Calculated properties

AgFeKF6 (C2) by TASK → largest local spin magnetic moment μ_spin 4.344 Bohr magnetons
Cu5ZnO8 (F-43m) by PBEsol+DMFT → max. long-lived d moment (PM state) 1.643 Bohr magnetons, largest instantaneous d-electron local moment 1.721 Bohr magnetons
Al5Sc4Mg (P4/mmm), (110) face, 4.5 Å thick layer by HSE12s (remark: doubtful: it includes the strain energy of another functional's geometry) → surface formation energy 1.11 J/m²
Mg2Cd2Se3Te (R3m) by BEEF-vdW → hole effective mass mh* harmonically averaged over directions 0.326 m_0